DFT results

formula & space group & case & theory & remark & result \\
\hline
m-ZrO$_2$($\bar{1}$11) hydroxylated with 4.5 bridging OH nm⁻² & - & tetrakis(dimethylamido)zirconium adsorbed, supercell area of 1.33 nm² & transition-state theory on r2SCAN+rVV10 & not checked against measurements; includes a rearrangement of the surface & E$_a$(molecular desorption, 250 °C) in the Arrhenius rate law 2.92 eV; base-10 logarithm of the Arrhenius A factor for non-dissociative desorption in s⁻¹ at 250 °C 25.5; log10 of the rate constant for non-dissociative desorption in s⁻¹ at 150 °C -9.2; log10 of the rate constant for non-dissociative desorption in s⁻¹ at 250 °C -2.6; log10 of the rate constant for non-dissociative desorption in s⁻¹ at 350 °C 1.9; log10 of the rate constant for non-dissociative desorption in s⁻¹ at 450 °C 5.2 \\
In$_2$O$_3$ in the amorphous state & - & In atom (bonded to 6 O at 2.08 to 2.51 Å), quenched sample no. 2, free of defects & r2SCAN with semicore states & such values missed their lab check, which had only other elements; a learned potential made the glass & ¹¹⁵In nuclear quadrupole coupling constant (C_Q) 231 MHz \\
intermetallic BaPd$_5$ & P6/mmm & geometry optimized at the r²SCAN level & r2SCAN + Boltzmann transport with a constant mean free path & this method missed its lab check & apparent carrier concentration from the magnitude of the mean Hall coefficient at 295 K 3.65 ×10²² cm⁻³; μ$_{Hall}$/ℓ (T = 295 K, MFP ℓ in nm) 1.51 cm2/V·s \\
unpassivated clean InN(10$\bar{1}$0) surface & - & reaction Zn (adatom) + In (top layer) → Zn (top layer) + In (adatom) (incorporation of an adatom), surface supercell of 1.61 nm² & r2SCAN+rVV10 & not checked against measurements & incorporation energy (negative if favourable) -0.67 eV \\